crystal; space group; method; remark; result; experimental value
monoclinic MgZnW2O8; P2, monoclinic; PET-OMAD-S (machine-learned potential); -; "modulus of rigidity (Hill average) 56.82 GPa; isotropic Young's modulus in the Voigt–Reuss–Hill (VRH) scheme 151.0 GPa; ν_H 0.329; longitudinal wave speed c_L in a polycrystal 5.486 km/s; transverse sound velocity v_t of the polycrystalline aggregate 2.772 km/s; Debye temperature from elastic constants 416.6 K"; -
tetragonal SnSiGe2; P-4m2, tetragonal; GGA-PBE; -; "modulus of rigidity (Hill average) 39.03 GPa; isotropic Young's modulus in the Voigt–Reuss–Hill (VRH) scheme 94.93 GPa; elastic stiffness coefficient c11 111.7 GPa; elastic stiffness coefficient c12 20.66 GPa; elastic stiffness coefficient c13 35.31 GPa; elastic stiffness coefficient c33 95.59 GPa"; -
ST12 Ge; -; optB88-vdW; -; "modulus of rigidity (Hill average) 41.22 GPa; isotropic Young's modulus in the Voigt–Reuss–Hill (VRH) scheme 97.63 GPa; ν_H 0.184; Vickers hardness (empirical model) 6.224 GPa; longitudinal wave speed c_L in a polycrystal 4.411 km/s; transverse sound velocity v_t of the polycrystalline aggregate 2.744 km/s"; "Ge (Fd-3m): Young's modulus 133 GPa (polycrystal, 298 K), longitudinal speed of sound 5.41 km/s, transverse speed of sound 3.18 km/s (298 K, quasi-isotropic); Ge (cubic, Fd-3m): Poisson's ratio 0.278; Ge (diamond cubic, Fd-3m): shear modulus 52 GPa (300 K, square root of c44(c11-c12)/2 from single-crystal constants); Ge (diamond, Fd-3m): Vickers hardness 780 kgf/mm²"
AlFe2Si; Fm-3m; GGA-PBEsol; doubtful; "modulus of rigidity (Hill average) 136.0 GPa; isotropic Young's modulus in the Voigt–Reuss–Hill (VRH) scheme 342.2 GPa; elastic stiffness coefficient c11 386.3 GPa; ν_H 0.258; longitudinal wave speed c_L in a polycrystal 8.028 km/s; transverse sound velocity v_t of the polycrystalline aggregate 4.584 km/s"; -
orthorhombic In3PAs2; Imm2, orthorhombic; GFN1-xTB (tight binding); -; "modulus of rigidity (Hill average) 16.99 GPa; isotropic Young's modulus in the Voigt–Reuss–Hill (VRH) scheme 46.41 GPa; ν_H 0.365; Vickers hardness (empirical model) 2.566 GPa; longitudinal wave speed c_L in a polycrystal 3.894 km/s; transverse sound velocity v_t of the polycrystalline aggregate 1.793 km/s"; -
tetragonal BaHfS3; P4mm, tetragonal; PET-OMAD-S+D3(BJ) (machine-learned potential); -; "modulus of rigidity (Hill average) 47.94 GPa; isotropic Young's modulus in the Voigt–Reuss–Hill (VRH) scheme 120.8 GPa; elastic stiffness coefficient c11 185.3 GPa; elastic stiffness coefficient c12 32.66 GPa; elastic stiffness coefficient c13 32.92 GPa; elastic stiffness coefficient c33 185.3 GPa"; -
orthorhombic PdAuGe2; Pmn21, orthorhombic; PET-OMAD-S (machine-learned potential); -; "modulus of rigidity (Hill average) 33.17 GPa; isotropic Young's modulus in the Voigt–Reuss–Hill (VRH) scheme 91.15 GPa"; -
rhombohedral Co3PdSi4; R3, rhombohedral; PET-OMat-S (machine-learned potential); -; "modulus of rigidity (Hill average) 82.43 GPa; isotropic Young's modulus in the Voigt–Reuss–Hill (VRH) scheme 217.3 GPa; elastic stiffness coefficient c11 310.6 GPa; elastic stiffness coefficient c12 141.0 GPa; elastic stiffness coefficient c13 139.9 GPa; elastic stiffness coefficient c33 331.2 GPa"; -
hexagonal La4P2S3; P-6m2, hexagonal; MACE-MPA-0 (machine-learned potential); -; "modulus of rigidity (Hill average) 19.47 GPa; isotropic Young's modulus in the Voigt–Reuss–Hill (VRH) scheme 52.10 GPa; elastic stiffness coefficient c11 83.97 GPa; elastic stiffness coefficient c12 48.84 GPa; elastic stiffness coefficient c13 29.39 GPa; elastic stiffness coefficient c33 99.04 GPa"; -
trigonal In5GaTe2Se4; P3m1, trigonal; PET-OMAD-S+D3(BJ) (machine-learned potential); -; "modulus of rigidity (Hill average) 16.55 GPa; isotropic Young's modulus in the Voigt–Reuss–Hill (VRH) scheme 42.50 GPa; elastic stiffness coefficient c11 64.17 GPa; elastic stiffness coefficient c12 23.34 GPa; elastic stiffness coefficient c13 17.46 GPa; elastic stiffness coefficient c33 52.41 GPa"; -
tetragonal EuHfO2S; P4/mmm, tetragonal; MACE-MPA-0 (machine-learned potential); -; "modulus of rigidity (Hill average) 51.75 GPa; isotropic Young's modulus in the Voigt–Reuss–Hill (VRH) scheme 132.4 GPa; elastic stiffness coefficient c11 275.5 GPa; elastic stiffness coefficient c12 93.19 GPa; elastic stiffness coefficient c13 35.85 GPa; elastic stiffness coefficient c33 117.8 GPa"; -
trigonal InBNP; P3m1, trigonal; PET-OMat-S (machine-learned potential); -; "modulus of rigidity (Hill average) 66.99 GPa; isotropic Young's modulus in the Voigt–Reuss–Hill (VRH) scheme 169.8 GPa; elastic stiffness coefficient c11 223.5 GPa; elastic stiffness coefficient c12 62.05 GPa; elastic stiffness coefficient c13 53.29 GPa; elastic stiffness coefficient c33 323.3 GPa"; -